Calculated properties

According to r2SCAN molecular dynamics, the recoil ejection of MgF from the surface of initially bare MgO(100), then modified (O replaced by 2 F: 2.8 per nm²) (kick along the outward normal to the group MgF as a whole with ligands that it shared with its neighbours, which has 3 Mg-F and 1 F-Mg bonds to the surface and whose Mg is outermost, 1.41 nm² cell at 0 K, one trajectory after a recoil of 15.66 eV) has a magnetic moment within the MgF's atomic spheres (at 6.51 fs) of 0.00 μB, a magnetic moment within the MgF's atomic spheres (at 13.23 fs) of 0.00 μB, a magnetic moment within the MgF's atomic spheres (at 20.01 fs) of 0.00 μB, a magnetic moment within the MgF's atomic spheres (at 26.69 fs) of 0.00 μB, a magnetic moment within the MgF's atomic spheres (at 35.38 fs) of 0.00 μB and a magnetic moment within the MgF's atomic spheres (at 44.93 fs) of 0.00 μB.